CaAl$_2$Cu$_4$ (I4/mmm, no. 139) / DFT-r2SCAN / calculated energy band gap 0.00 eV
A15 Cr$_3$Si, -2% biaxial strain parallel to (111) / BLYP / calculated energy band gap 0.00 eV [expt.: unstrained Cr3Si (A15, Pm-3n): band gap 0 eV (metallic, no gap)]
ordered Ga$_{0.75}$Al$_{0.25}$As (Pm, no. 6) / DFT-HSE06 / calculated energy band gap 1.52 eV [expt.: Ga0.75Al0.25As (alloy, F-43m): band gap 1.81 eV (film, 300 K, direct, reflectivity)]
Zn$_2$SiO$_4$-III (Pnma, no. 62), +1% biaxial strain parallel to (010) / DFT-r2SCAN / calculated energy band gap 3.36 eV [expt.: unstrained Zn2SiO4 (willemite, R-3): band gap 5.4 eV]
Na$_3$Li$_2$InO$_4$ (C2, no. 5) / DD-r2SCANH+SOC / calculated energy band gap 3.77 eV
Cu2GaBSe4 (I-4) / evGW0@r2SCAN / calculated energy band gap 1.92 eV
BiSbGeO$_5$ (Cm, no. 8), [001] axis strained uniaxially by +1.6% / DFT-r2SCAN / calculated energy band gap 2.76 eV
ordered Ga$_{0.5}$Al$_{0.5}$P$_{0.75}$Sb$_{0.25}$ (R3m, no. 160), strained +2.25% in shear between [0001] and [1$\bar{1}$00] / RS-DDH / calculated energy band gap 0.75 eV
SnHf$_2$S$_2$Se$_4$ (C2, no. 5) / DFT (LDA) (remark: doubtful: the gap is so narrow that the bands may be crossed or inverted) / calculated energy band gap 0.02 eV
ordered Mg$_{0.5}$Zn$_{0.5}$O (P$\bar{4}$m2, no. 115) / DFT-HSE06 / calculated energy band gap 3.44 eV [expt.: Mg0.5Zn0.5O (alloy): band gap 4.5 eV (film)]
ZrNI (P4/nmm) / HSE06+D3(BJ) / calculated energy band gap 2.66 eV
ordered Ga$_{0.25}$Al$_{0.75}$P$_{0.75}$Sb$_{0.25}$ (Cm, no. 8), [010] axis strained uniaxially by -2% / HISS / calculated energy band gap 1.24 eV